Within r2SCAN+D3(BJ)-ATM, a 2D sheet of Hf₃VS₂Se₆ (Cm) (2 ML) is found to have a work function Φ of 5.91 eV.